The 119Sn Mössbauer spectrum of Pb2SnCl8 (C2/m) was studied in r2SCAN+rVV10, where its δIS (Sn, rel. to CaSnO3 or SnO2) equals 0.75 mm/s, its ΔEQ(Sn) equals 0.96 mm/s, its main component Vzz of the EFG tensor at Sn equals -11.5 ×10²¹ V/m² and its asymmetry parameter of the electric field gradient at Sn equals 0.16.
GeLiRhZr (F-43m, #216) was studied in r2SCAN, where its formation energy equals -0.8 eV per atom.